Calculated properties

Crystal & Symmetry & Functional & Remark & ΔH$_{mix}$ relative to HfTaSeTe$_{3}$ (Pm) and HfTaSeS$_{3}$ (Pm) [meV per atom] \\
\hline
Ta$_{2}$Hf$_{2}$Se$_{2}$TeS$_{5}$ & Cm & SevenNet-l3i5 (machine-learned potential) & doubtful: it includes the strain energy of another functional's geometry & 6.911 \\